Calculated properties

Crystal, Symmetry, Theory, Single-crystal elastic constant C13 [GPa], Single-crystal elastic constant C33 [GPa], Single-crystal elastic constant C44 [GPa], Voigt-Reuss-Hill Poisson ratio ν_VRH, Longitudinal acoustic velocity (polycrystalline average) [km s⁻¹], Polycrystalline transverse sound velocity [km s⁻¹]
Ir₂CoNi, "I-4m2, no. 119", DFT-PBEsol, 238.3, 535.0, 219.7, 0.274, 5.707, 3.185
CaMg₂BiAs, "P3m1, no. 156", DFT-r2SCAN, 23.26, 80.33, 34.50, 0.221, 4.348, 2.602